{"formula": "HfZrGeSiO8", "sg": "I-4", "xc": "GGA-PBEsol", "energy of mixing from Hf2GeSiO8 and Zr2GeSiO8 in the I-4 structure [meV/atom]": 0.441}